DFT results

formula; space group; system; method; E_f [eV]
tetragonal Ag2BeSnTe4; I-42m, no. 121; neutral V_Te center, tellurium-rich environment; r²SCAN+rVV10; 1.4
rhombohedral Hf4TaC5; R-3m, no. 166; neutral V_C center, carbon-rich environment; r2SCAN; 1.0
NiGeO3; R-3; neutral O vacancy, O-rich; r2SCAN; 4.8
rhombohedral Ni2Fe3Nb(PO4)6; R3, no. 146; neutral V_O center, oxygen-rich environment; r²SCAN+U; 4.5
cubic SiAs4Se8; F-43m, no. 216; neutral V_As center, arsenic-rich environment; r²SCAN+rVV10; 1.6
CaHf4N6; Cmcm; neutral N vacancy, N-rich; r2SCAN; 2.5
LaLuO3; Pnma; neutral Lu vacancy, Lu-rich; r2SCAN; 13.6
Ni2GaAs; P21/c; neutral Ga vacancy, Ga-rich; r2SCAN; 2.0
orthorhombic TaRuSi; Ima2, no. 46; neutral V_Ta center, tantalum-rich environment; r2SCAN; 1.2
tetragonal Sr2Pt7ZnP3; I-4m2, no. 119; neutral V_Zn center, zinc-rich environment; r2SCAN; 2.1
orthorhombic Ti5VIr6; Immm, no. 71; neutral Vac_Ti center, titanium-rich environment; r2SCAN; 3.1
cubic Laves phase ZrCo2; -; neutral V_Zr center, zirconium-rich environment; r2SCAN; 1.2
orthorhombic ScZr2N2; Immm, no. 71; neutral V_N center, nitrogen-rich environment; r2SCAN; 4.2
monoclinic Zn3TeSe2; Cc, no. 9; neutral V_Zn center, zinc-rich environment; r²SCAN+rVV10; 3.0
monoclinic BaGaBi2; C2/c, no. 15; neutral V_Ga center, gallium-rich environment; r²SCAN+rVV10; 0.3
tetragonal Ca3Al2O6 (tricalcium aluminate); I4/mmm, no. 139; neutral V_O center, oxygen-rich environment; r2SCAN; 6.6
tetragonal CuInSiS4; I-4, no. 82; neutral V_Cu center, copper-rich environment; r2SCAN; 1.2
tetragonal Cr3GeN; P-421m, no. 113; neutral V_N center, nitrogen-rich environment; PBEsol; 2.8
orthorhombic Y6Ir5; Immm, no. 71; neutral V_Y center, yttrium-rich environment; r2SCAN; 3.2
Ca8Mn3N8; C2/m; neutral N vacancy, N-rich; r2SCAN; 2.3
cubic Cd7ZnTe8; F-43m, no. 216; neutral V_Cd center, cadmium-rich environment; r²SCAN+rVV10; 2.7
tetragonal La2InTe; P4/mmm, no. 123; neutral V_In center, indium-rich environment; r2SCAN; 1.6
orthorhombic SrAg; Pnma, no. 62; neutral V_Sr center, strontium-rich environment; r2SCAN; 1.9
ZnZrN2; Pna21; neutral Zn vacancy, Zn-rich; r2SCAN; 5.1